Simulation summary

formula; space group; system; method; remark; net moment of a free layer [μB per nm²]
PrIrBr; P-3m1; orbitals: Br Ir Pr; r2SCAN+rVV10; 4f moments left out; 0